compound; space group; system; functional; remark; surface energy [J/m²]
SnPd5Sc(001) surface; No. 123; -; r²SCAN; -; 1.42
EuGe2-type CaSi2(01-12) surface; -; -; r²SCAN+rVV10; -; 1.02
Pr2CuGa3; P6/mmm; (20-21) surface; r²SCAN; -; 1.06
Mn3N; P6322; (11-21) surface; r²SCAN; -; 1.58
Ag2Tl2GeTe4(010) surface; No. 42; -; r²SCAN+rVV10; -; 0.29
NiCo2Ge2(010) surface; No. 51; -; r²SCAN; -; 1.74
Nb6Cu7; R-3m; (02-21) surface; r²SCAN; -; 2.23
SrSm2FeSe5; I4/mcm; (112) surface; r²SCAN; -; 0.43
Al2Fe3Si(11-20) surface; No. 164; -; r²SCAN; -; 1.70
NaAg15Al16Se8S24; P1; (1-10) surface; r²SCAN; -; 0.57
Mg2Pd5Te; Pbam; (010) surface; r²SCAN; -; 0.86
Ag4HgGe2S7; Cc; (110) surface; r²SCAN; -; 0.29
Ag5Pd3(010) surface; No. 65; -; r²SCAN; -; 1.28
SnZrF6(001) surface; No. 13; -; r²SCAN; -; 0.33
Nb5Ca2O9(201) surface; No. 123; -; r²SCAN; perhaps lowered by a distortion; 1.25
CuFeO5P(001) surface; No. 62; -; r²SCAN+U; -; 0.70
Zn4MgO5(150) surface; No. 36; -; r²SCAN; -; 1.18
Sc6AsSe5(10-1) surface; No. 12; -; PBEsol; -; 0.56
Pd7Ti3(111) surface; No. 123; -; r²SCAN; -; 1.70
Sn2CuCoHf2(111) surface; No. 122; spin polarization neglected; r²SCAN; may be polar; 2.02
L21 VRu2Ge(110) surface; -; -; r²SCAN; -; 1.95
ZnCo2Hf2(011) surface; No. 71; -; r²SCAN; -; 2.19
CdAu6Mg3(20-1) surface; No. 11; -; r²SCAN; -; 0.88
MgSe2O5(010) surface; No. 60; -; r²SCAN; -; 0.57
Al3La2Si(010) surface; No. 25; -; r²SCAN; -; 1.37
Pd6NaSi4(20-21) surface; No. 187; -; r²SCAN; -; 1.08
Tl2B2Se7(11-1) surface; No. 15; -; r²SCAN; -; 0.09
Bi2Ca3O(130) surface; No. 55; -; r²SCAN+rVV10; perhaps lowered by a distortion; 0.68
Ta2CuS4(0001) surface; No. 156; -; r²SCAN+D4; -; 0.15
La6Sn3O2; Cmmm; (112) surface; r²SCAN; -; 0.71
Cs6SI4(10-11) surface; No. 167; -; r²SCAN+rVV10; -; 0.21
Zr5N2; C2/c; (110) surface; r²SCAN+rVV10; -; 2.25